| compound | symmetry | system | functional | remark | frequency at which the cumulative κ$_L$ reaches 50% of its total [THz] | phonon mean free path (MFP) at which cumulative κ reaches 50% of the total [nm] |
|---|---|---|---|---|---|---|
| 4H-SiC | - | Te-on-C substitution, 4H polytype, quasi-cubic (k) C site, charge +2, no free-carrier scattering, 1e20 defects/cm³, 300 K, relaxation-time approximation | r2SCAN + T-matrix and Boltzmann transport | this method missed its lab check on dopants that give free carriers; the defect's scattering is probably a little low | 2.6 | 710 |
| C | Fd-3m | Al at an interstitial site, charge -1, no free-carrier scattering, 1e20 defects/cm³, 300 K, relaxation-time approximation | PBEsol (partly with r2SCAN force constants) + T-matrix and Boltzmann transport | the same calculation in r2SCAN missed its lab check on dopants that give free carriers; from a small supercell, whose images affect the defect strongly | 4.3 | 2300 |
| ZnInGaO$_4$ | R3m | vacant O lattice site, ordered model, (1 Ga + 3 Zn)-coordinated O site, neutral, 1e20 defects/cm³, 300 K, relaxation-time approximation | PBEsol (partly with r2SCAN force constants) + T-matrix and Boltzmann transport | the same calculation in r2SCAN missed its lab check; the real, disordered material conducts heat much less well; a lower structure may have been missed; this charge state may not be the stable one | 1.3 | 220 |
| sapphire (Al$_2$O$_3$) | - | As-on-O substitution, charge -1, no free-carrier scattering, 1e20 defects/cm³, 300 K, relaxation-time approximation | PBEsol (partly with r2SCAN force constants) + T-matrix and Boltzmann transport | the same calculation in r2SCAN missed its lab check on dopants that give free carriers; the defect's scattering is probably a little low | 4.0 | 37 |
| MgO | Fm-3m | vanadium-on-Mg substitution, neutral, 3 unpaired electrons, 1e20 defects/cm³, 300 K, relaxation-time approximation | PBEsol (partly with r2SCAN force constants) + T-matrix and Boltzmann transport | the same calculation in r2SCAN missed its lab check; leaves out scattering by the defect's spin or reorientation | 6.1 | 32 |
| c-BN | - | Y-on-B substitution, neutral, 1e20 defects/cm³, 300 K, relaxation-time approximation | r2SCAN + T-matrix and Boltzmann transport | this method missed its lab check | 12 | 76 |
| Ge-I | - | substitutional Ga dopant, charge -1, no free-carrier scattering, 1e20 defects/cm³, 300 K, relaxation-time approximation | r2SCAN + T-matrix and Boltzmann transport | this method missed its lab check on dopants that give free carriers | 1.5 | 340 |
| cubic AlAs | - | Zn-on-Al substitution, charge -1, no free-carrier scattering, 1e20 defects/cm³, 300 K, relaxation-time approximation | HSE06 (partly with r2SCAN force constants) + T-matrix and Boltzmann transport | the same calculation in r2SCAN missed its lab check on dopants that give free carriers; the defect's scattering is probably a little low | 1.8 | 290 |
| zinc-blende InP | F-43m | As on In's site, neutral, 1e20 defects/cm³, 300 K, relaxation-time approximation | r2SCAN + T-matrix and Boltzmann transport | this method missed its lab check | 1.3 | 120 |
| α-Ga2O3 | R-3c | interstitial H, charge +1, no free-carrier scattering, 1e20 defects/cm³, 300 K, relaxation-time approximation | r2SCAN + T-matrix and Boltzmann transport | this method missed its lab check on dopants that give free carriers; the defect's scattering is probably a little low | 2.5 | 67 |
| rutile SnO$_2$ | - | N-on-O substitution, charge -1, no free-carrier scattering, 1e20 defects/cm³, 300 K, relaxation-time approximation | PBEsol (partly with r2SCAN force constants) + T-matrix and Boltzmann transport | the same calculation in r2SCAN missed its lab check on dopants that give free carriers; the defect's scattering is probably a little low | 2.9 | 66 |
| 2H-AlN | - | Ga-on-Al substitution, neutral, 1e20 defects/cm³, 300 K, relaxation-time approximation | r2SCAN + T-matrix and Boltzmann transport | this method missed its lab check | 3.5 | 440 |
| hexagonal GaN | - | Rh-on-Ga substitution, charge +2, no free-carrier scattering, 1e20 defects/cm³, 300 K, relaxation-time approximation | r2SCAN + T-matrix and Boltzmann transport | this method missed its lab check on dopants that give free carriers; the defect's scattering is probably a little low | 2.0 | 990 |
| bixbyite In2O3 | Ia-3 | interstitial Fe, charge +3, 5 unpaired electrons, no free-carrier scattering, 1e20 defects/cm³, 300 K, relaxation-time approximation | PBEsol (partly with r2SCAN force constants) + T-matrix and Boltzmann transport | the same calculation in r2SCAN missed its lab check on dopants that give free carriers; the defect's scattering is probably a little low; leaves out scattering by the defect's spin or reorientation; rough, as an atom is too loosely held to be harmonic | 1.7 | 39 |
| zinc-blende GaAs | F-43m | interstitial Fe, neutral, 2 unpaired electrons, 1e20 defects/cm³, 300 K, relaxation-time approximation | r2SCAN + T-matrix and Boltzmann transport | this method missed its lab check; leaves out scattering by the defect's spin or reorientation | 1.5 | 200 |
| zinc-blende BP | - | Cr at an interstitial site, neutral, 1e20 defects/cm³, 300 K, relaxation-time approximation | HSE06 (partly with r2SCAN force constants) + T-matrix and Boltzmann transport | the same calculation in r2SCAN missed its lab check; from a small supercell, whose images affect the defect strongly | 3.0 | 1000 |